Formula	Space group	Case	Method	Remark	Result	measured
Mo3IrPt2	P2/m	(100) surface, 14.6 Å film	DFT-r2SCAN	-	average distance from each atom to its closest neighbor 2.699 Å; film thickness (nucleus to nucleus) 12.87 Å; shortest interatomic contact 2.645 Å	-
Hf₂CrN₃(001) surface	Immm	9.2 Å thick film	HSE12s	-	workfunction 3.74 eV	-
MgHfN2	I41/amd	Au substituting for Mg, 1 in 8	MGGAC	-	largest atomic spin magnetic moment 0.365 Bohr magnetons	-
In₆PAs₂Sb₃	P1	tin substitutional on indium (site 5 of 6), 1-in-12 replacement	PET-OMat-S (machine-learned potential)	-	substitutional energy 0.29 eV	-
YLu₂ScO₆	R3	sulfur substitutional on oxygen (site 1 of 2), 1-in-24 replacement	vdW-DF-cx	-	calculated largest gap near E_F 3.855 eV; calculated ε(lowest unoccupied) − ε(highest occupied) 3.855 eV	-
HfNb₆Mo₂(100) surface	C2/m	9.8 Å thick film	DFT-HSE06	-	density of states within about 0.2 eV of the Fermi energy 0.869 states/eV per atom	-
Co3Si	Pmmn	(100) surface, 7.9 Å film	DFT-HSE06	-	calculated band-gap energy 0.00 eV	bulk Co3Si (phase not stated): band gap = 0 eV (metallic, no gap)
ordered SrS₀.₂₅Se₀.₇₅	P2/c	neutral strontium vacancy defect (next to 2 S and 4 Se), simulation box of 32 atoms	DFT-r2SCAN	doubtful: the moment doesn't fit the electron count, so bands are partly filled on this k-mesh	total magnetic moment per cell 1.666 Bohr magnetons; largest atomic spin magnetic moment 0.280 Bohr magnetons	-